DFT results

crystal & space group & system & theory & remark & result \\
\hline
(0001) hexagonal Ni3Fe surface & P63/mmc & thickness t = 6.0 Å & r2SCAN+rVV10 & - & density of states within about 0.2 eV of the Fermi level 0.714 states/eV per atom; largest spin moment on one atom 3.247 μB \\
tetragonal CaPb4Te5 & I4/m & - & SG4 & doubtful: it includes the strain energy of another functional's geometry & formation energy -0.6 eV per atom \\
(110) orthorhombic MgNi2H3 surface & Cmce & thickness t = 6.0 Å & DFT-PBEsol & - & work function 4.1 eV \\
(100) orthorhombic SrCaMgAsSb surface & Cmc21 & thickness t = 4.5 Å & DFT-r2SCAN & - & ionization potential 3.5 eV \\